Computed values

crystal & space group & theory & volume [Å³/atom] \\
\hline
CePa$_{4}$ & P4/nmm & DFT-r2SCAN & 24.6 \\
Ni$_{2}$PaSi$_{2}$ & I4/mmm & DFT-r2SCAN & 14.8 \\
GeS$_{4}$Zn$_{2}$ & I$\bar{4}$2m & DFT-r2SCAN & 21.2 \\
B$_{2}$Mo$_{2}$Zn$_{3}$ & Cmmm & r2SCAN+rVV10 & 11.7 \\